Computed values

Formula  Space group  System  Method  Binding energy of the complex (Sr_Hf′′ + H_i^• -> (Sr_Hf-H_i)′, positive = bound) [eV]  Binding energy of the complex (Sr_Hf′′ + H_i′ -> (Sr_Hf-H_i)′′′, positive = bound) [eV]
hafnium oxide  Pca2_1, #29  H–Sr complex (H_i–Sr_Hf)  PBE0  0.52  0.36